DFT results

r²SCAN predicts that C15 LaRu2 (space group Fd-3m) has an abs(CQ) for Ru of 53.4 MHz and a frequency of the uppermost Ru NQR line of 15.8 MHz. HSE predicts that CaMgSc₄O₈ (space group R3m) has a calculated min. direct gap of 5.65 eV and a calculated band-gap energy (incl. SOC) of 5.65 eV. r2SCAN+rVV10 predicts that C4H10Cl2N10Zn (space group C2/c) has an average Zn Bader charge of 1.23 e, an average C Bader charge of 1.38 e, an average N Bader charge of -0.94 e, an average H Bader charge of 0.40 e and an average Cl Bader charge of -0.70 e. r2SCAN+rVV10 predicts that FrK₃Se₂ (space group Pmc2₁) has an average atomic basin volume of francium from Bader analysis of 43.9 Å^3, an average atomic basin volume of potassium from Bader analysis of 23.7 Å^3 and an average atomic basin volume of selenium from Bader analysis of 51.1 Å^3. r2SCAN+rVV10 shifted to the HSE06 gap gives Cs₂SiS₃ (space group C2/m) a zero-frequency electronic refractive index of 1.91, an ε_inf of 3.65, a refractive index at 589 nm of 1.96, a long-wavelength Δn of 0.089, a birefringence (λ = 589 nm) of 0.104 and an Abbe value of 25. r²SCAN gives YCuZn₆ (space group R3̄m) a N_4d(EF) of Y in states/(eV·Y atom) of 0.89, a N_3d(EF) of Cu in states/(eV·Cu atom) of 0.056 and a N_3d(EF) of Zn in states/(eV·Zn atom) of 0.006. HSE predicts that Y₃RhSn₃Ge₂ (space group P6̄2m) has a calculated VBM–CBM gap of 0.00 eV. r²SCAN gives NbNiPd₆ (space group Fmmm) an elastic shear modulus of 71.3 GPa, a Young modulus of 191 GPa, a ν of 0.34, a volumetric mass density of 11.2 g/cm3, a bulk modulus (K) of 197 GPa and an A^U of 0.87. r2SCAN+rVV10 predicts that LiTl₂AgTe₄ (space group I4̄) has an electron band mass of 0.09 m0. r²SCAN gives Sc₃As (space group Cmcm) an elastic shear modulus of 48.4 GPa, a Young modulus of 120 GPa, a ν of 0.24, a volumetric mass density of 4.04 g/cm3, a bulk modulus (K) of 75.9 GPa and an A^U of 0.19. r²SCAN gives Y2MnPt3Si4 (space group P-4m2) an average volume per atom of 17.1 Å3/atom. r²SCAN gives K₂NaTlO₃ (space group P2₁/c) a C11 of 53.9 GPa, a C12 of 32.8 GPa, a C13 of 25.3 GPa, a C22 of 65.1 GPa, a C23 of 23.4 GPa and a C33 of 69.8 GPa.